First-principles data

At the GGA-PBEsol level, CoPd5Pb2Bi2Se4 [C2] shows a D_calc of 9.86 g/cm3, a formation energy ΔEcp relative to the most competing phases of 40 meV/atom and a DOS at the Fermi level of 0.44 per eV per atom.
According to r²SCAN, Ta12O11 [I4/mmm] has a G of 158 GPa and a Young's modulus E of 395 GPa.
At the r²SCAN level, Ti2Zn3Si [P4mm] shows a magnetization M of 0.00 μ_B/atom.
At the r²SCAN level, Pd3Ge2 [Cmcm] shows a K0 of 151 GPa.
According to r²SCAN, Ca2HfNb4O9 [P4/mmm] has a magnetization M of 0.00 μ_B/atom.
Experiment gives TaO2 (P42/mnm) a density of 10 g/cm³ (tetragonal, 298 K). At the r²SCAN level, rutile TaO2 [P42/mnm] shows a D_calc of 10.06 g/cm3, a formation energy ΔEcp relative to the most competing phases of 84 meV/atom, a cohesive energy of 7.35 eV/atom and a DOS at the Fermi level of 0.37 per eV per atom.
According to SCAN, AlSiTe3 [P-31m] has a calculated electronic band gap of 1.45 eV.
Experimentally, AlPO4 (berlinite, P3121) has a bulk modulus of 29.3 GPa (298 K, adiabatic, constant electric field). According to r²SCAN, AlPO4 [I4_1] has a K0 of 32 GPa.